Computed values

alpha-Al2O3, carbon–vacancy defect pair (C(Al)–V(O)), net spin 0 μB at charge +3 and 1 μB at charge +2, in a metastable form at charge +3 | DD-r²SCAN (remark: one charge is never the lowest (negative U); the carrier changes its orbital on the way; from an extrapolated curve; such barriers missed their lab check, and real ones can be far lower) | classical electron-capture energy barrier from the crossing of the configuration-coordinate curves, initial charge +3: 1.05 eV
a 3-layer stack of GaSe in AbbA CaaC AbbA stacking, sites lettered from the bottom, anions in capitals | rev-vdW-DF2 (remark: not checked against measurements; sensitive to the choice of valence shells) | binding energy per interface between layers: 15.62 meV/Å²